Calculated properties

BeMg4S5 (I-4m2, No. 119) / HSE06 hybrid DFT / theoretical energy gap 4.52 eV
RuCu4Al3 (P3m1) / DFT (PBEsol) / theoretical energy gap 0.00 eV